crystal & case & theory & remark & result \\
\hline
clean Ru(0001) & C atom (in C4CrO4; bonded to O and Cr, and to Ru of the surface) of reacted Cr(CO)6 (split into C4CrO4 (on Ru) and 2 × CO (on Ru)), areal coverage of 0.99 per square nanometer & PBEsol ΔSCF on r2SCAN+rVV10 geometries & not checked against measurements; other products may be lower & carbon 1s binding energy plus the work function of the adsorbate-free surface, relative to the 1s binding energy of carbon bonded to oxygen and chromium in Cr(CO)6 vapor -3.17 eV \\
clean Rh(111) & surface Rh atom (bonded to 9 Rh, and to C and Co of the adsorbate; 0.1 Å above the adsorbate-free surface's top heavy atom) beside the adsorbed product of the step CoCp(CO)2 → Co(C5H5)(CO)* + CO*, areal coverage of 1.01 per square nanometer & RPBE ΔSCF on r2SCAN+rVV10 geometries & its lab check passed, but had no case like this; the product may have lower forms & BE(Rh 3d5/2) relative to the Fermi edge with single-line experimental calibration 307.03 eV; Rh 3d5/2 binding energy shift relative to the substrate peak -0.19 eV \\
gaseous HfBr4 & name: hafnium tetrabromide & binary-encounter-Bethe (BEB) theory on Hartree-Fock orbitals with an ωB97M-V threshold & not checked against measurements; Hartree-Fock's electronic state may differ from DFT's & rate coefficient for ionization by electron impact (Maxwell–Boltzmann distribution, k_BT_e = 2 eV) 4.4e-16 m³/s; rate coefficient for ionization by electron impact (Maxwell–Boltzmann distribution, k_BT_e = 3 eV) 4.1e-15 m³/s; rate coefficient for ionization by electron impact (Maxwell–Boltzmann distribution, k_BT_e = 5 eV) 2.9e-14 m³/s; rate coefficient for ionization by electron impact (Maxwell–Boltzmann distribution, k_BT_e = 10 eV) 1.4e-13 m³/s \\
a-SiO2 slab with 4.1 surface OH per nm² & reaction [C2H3O2]* + Hf(NMe2)4 → NMe2* + [C2H3O2]Hf(NMe2)3 (Hf(NMe2)4 = tetrakis(dimethylamido)hafnium) at a full inhibitor layer of acetic acid (bound by AcOH + OH* → C2H3O2* + H2O; 3.4 per nm²), 1.45 nm² of surface per supercell & HSE06-D3(BJ)//r2SCAN+rVV10 & not checked against measurements; from a constrained structure, not a true saddle; one patch of a glass that a learned potential made; the slab has a lower form & saddle-point energy relative to the isolated reactants -0.78 eV; ΔE‡ (from the adsorbed state) 0.19 eV \\